We ran r2SCAN meta-GGA on perovskite SrHfS₃ and found that its effective mass of holes in the b direction is 0.50 m0, its hole eff. mass (c direction) is 0.76 m0 and its hole effective mass along a is 0.88 m0.
When ScPSe3S (space group P-1) is calculated with r2SCAN+rVV10, the volume is 24.4 Å^3/atom.